Simulation summary

## ordered PbGe0.5Sn0.5 (space group P3m1, No. 156), -2.4% biaxial strain in the (0001) plane, other dimensions held
r2SCAN meta-GGA results
mean distance to the nearest neighbour: 2.756 Å
shortest distance from Sn to its first shell of neighbours: 2.778 Å
longest distance from Sn to its first shell of neighbours: 2.846 Å

## Au2Sb (space group Fm-3m)
DFT (PBEsol) results
energy of formation: 0.1 eV per atom

## Ir3In (space group Pm-3m, No. 221), on the lattice of Pt3In
r2SCAN meta-GGA results
mean distance to the nearest neighbour: 2.838 Å
mean distance from the Ir site to its 12 nearest neighbours: 2.838 Å

## Cs2SCl4IBr (space group I4mm, No. 107)
DFT (PBEsol) results
mean electron mass: 0.40 electron masses

## RhPdCu6 (space group P4/mmm, No. 123)
HISS results
theoretical band gap: 0.0 eV

## Cu2CdTiS4 (space group I-42m, No. 121)
AM05 results
remark: doubtful
hole mass (harmonic mean over directions): 1.070 m_e

## MoS3 (space group Pbcn, No. 60)
DFT (PBEsol) results
volume: 24 Å³ per atom

## chalcopyrite AgGaS2 (space group I-42d, No. 122), +2.4% uniaxial strain along [110], other dimensions held
DD-r2SCANH results
theoretical band gap: 2.6 eV
experiment: unstrained AgGaS2 (chalcopyrite, I-42d): band gap = 2.55 eV

## AlSCl (space group C2/m, No. 12)
HSE06+D3(BJ) results
theoretical smallest direct gap: 5.033 eV

## ScTiFeRe3 (space group R3m)
DFT (PBEsol) results
density of states within about 0.4 eV of the Fermi level: 0.872 states/eV per atom
spin polarisation near the Fermi level: 3.84 %
highest zone-centre vibration of the computed cell: 321.5 cm⁻¹
largest spin moment on one atom: 1.960 μB
energy of mixing from ScTiFe4 and ScTiRe4 in the F-43m structure: 1.310 meV/atom

## PtAu3 (space group C2/m, No. 12), +2.4% biaxial strain in the (001) plane
SevenNet-l3i5 (machine-learned potential) results
volume: 18 Å³ per atom

## Ga3Al3P2Sb4 (space group P3m1, No. 156)
HSE06 hybrid DFT results
theoretical band gap: 0.2 eV

## VNb6In (space group Pm-3, No. 200)
SevenNet-0 (machine-learned potential) results
volume: 18 Å³ per atom

## TiNbIr6 (space group P4/mmm, No. 123)
DFT (PBEsol) results
energy of formation: -0.7 eV per atom

## RhCuAg4 (space group Pmmm, No. 47)
HSE06 hybrid DFT results
density of states within about 0.2 eV of the Fermi level: 0.275 states/eV per atom
spin polarisation near the Fermi level: -22.24 %
shear modulus (Hill average): 32.21 GPa
Young's modulus (Hill average): 87.80 GPa
largest spin moment on one atom: 1.026 μB
Poisson's ratio (Hill average): 0.363

## ZrAuIn (space group F-43m, No. 216)
HSE06 hybrid DFT results
theoretical band gap: 0.7 eV

## In2AlP3 (space group P-3m1, No. 164), -3% biaxial strain in the (0001) plane
r2SCAN+rVV10 results
density of states within about 0.2 eV of the Fermi level: 0.430 states/eV per atom
energy relative to the unstrained cell: 17.60 meV/atom
mean in-plane stress, positive in tension: -5.143 GPa

## ordered Sr0.5Ca0.5AuGa (space group P-3m1, No. 164), +1.5% uniaxial strain along [1-100]
DFT (PBEsol) results
remark: without LO-TO splitting
top optical phonon: 210 cm⁻¹

## InGaTe3 (space group Cmc2_1, No. 36), +3% uniaxial strain along [100]
HSE06+D3(BJ) results
theoretical band gap: 0.9 eV

## NaScS2 (space group P-3m1, No. 164)
DFT (PBEsol) results
remark: without LO-TO splitting
top optical phonon: 356 cm⁻¹

## Sc3N2 (space group R-3m, No. 166)
PET-OMat-S (machine-learned potential) results
energy of formation: -1.6 eV per atom

## Ti5Mo (space group P-1, No. 2)
HSE06 hybrid DFT results
volume: 17 Å³ per atom

## ordered BaTe0.6S0.2Se0.2 (space group Cm, No. 8), +3.6% shear strain between [001] and [010]
r2SCAN meta-GGA results
remark: without LO-TO splitting
top optical phonon: 175 cm⁻¹

## YPd2AlGa2 (space group P-3m1)
r2SCAN-L results
density of states within about 0.2 eV of the Fermi level: 0.479 states/eV per atom

## KAg2Cl3 (space group Immm, No. 71)
SevenNet-l3i5 (machine-learned potential) results
volume: 27 Å³ per atom

## HgZn5S6 (space group C222, No. 21)
DFT (PBEsol) results
remark: without LO-TO splitting
top optical phonon: 330 cm⁻¹

## Pb2HgSn3Se6 (space group C2/m, No. 12), -2% uniaxial strain along [010]
DFT (PBEsol) results
theoretical band gap: 0.0 eV

## CaPtP (space group P-6m2)
r2SCAN meta-GGA results
volume: 20 Å³ per atom

## Rb2AgBi (space group Cmcm, No. 63)
r2SCAN meta-GGA results
energy of formation: -0.4 eV per atom

## La3Ga (space group I4/mmm)
PET-OMAD-S (machine-learned potential) results
elastic constant C44: 13.63 GPa
Poisson's ratio (Hill average): 0.325
longitudinal speed of sound in a polycrystal: 2.990 km/s
transverse speed of sound in a polycrystal: 1.521 km/s
elastic Debye temperature: 166.8 K

## ZrAuAl (space group P6_3/mmc, No. 194), +3% uniaxial strain along [11-20], other dimensions held
r2SCAN meta-GGA results
lowest optical phonon at the zone centre (negative if imaginary): -98.16 cm⁻¹

## In3NAs2 (space group P3m1), +3% uniaxial strain along [0001]
HSE06 hybrid DFT results
density of states within about 0.2 eV of the Fermi level: 0.108 states/eV per atom